Calculations on W2Mo (space group Fmmm) with PBEsol yield a lattice constant a of 3.146 angstrom, a lattice constant b of 4.454 angstrom, a unit-cell parameter c of 13.36 angstrom, a crystallographic density Dx of 16.45 g/cm^3 and an average distance from each atom to its closest neighbor of 2.723 angstrom.

With PBEsol, we obtain for Hf4 O12 Sn1 Zn3 (space group Im-3) (+0.8% uniaxial strain along [110]) a crystallographic density Dx of 8.593 g/cm^3, an average distance from each atom to its closest neighbor of 2.079 angstrom, a shortest center-to-vertex distance in the O coordination polyhedron of 2.020 angstrom, a longest O–neighbour distance in the first coordination sphere of 2.079 angstrom and an average transverse strain of -0.264 %.

Calculations on Re1 Te2 (space group P-3m1) with PBEsol yield a magnetic moment per atom of 0.3 μB per atom.

With SevenNet-0 (machine-learned potential), we obtain for Mg1 O4 Pd1 Sr2 (space group P4/mmm) (remark: without LO-TO splitting) an ω_max(Γ) of 758 cm-1.

With LDA, we obtain for Ga2 O2 Se1 (space group I4/mmm) a volume of 13 Å3/atom.

With PBEsol, we obtain for Nb1 O6 Ru1 Sr2 (space group C2/m) (-1.6% biaxial strain in the (001) plane) a D(E) averaged from about 0.2 eV below to about 0.2 eV above EF of 0.334 states/eV per atom, a spin polarization near the Fermi level of -72.23 %, a highest spin magnetic moment among all atomic sites of 0.744 μB, an energy relative to the unstrained structure of 5.308 meV atom⁻¹ and a mean in-plane stress (negative in compression) of -4.158 GPa.

With PBE+D3(BJ), we obtain for As4 S3 Se3 (space group Cm) (-1.5% biaxial strain in the (100) plane) a lattice constant a of 13.18 angstrom, a lattice constant b of 3.608 angstrom, a unit-cell parameter c of 8.973 angstrom, a crystallographic density Dx of 4.948 g/cm^3, an average distance from each atom to its closest neighbor of 2.451 angstrom and a shortest center-to-vertex distance in the As coordination polyhedron of 2.307 angstrom. When unstrained As4 S3 Se3 (amorphous) is measured, the density is 3.92 g/cm³.

Calculations on In1 Se1 Te1 Tl1 (space group Ima2) with PBEsol yield an E_f of -0.4 eV per atom.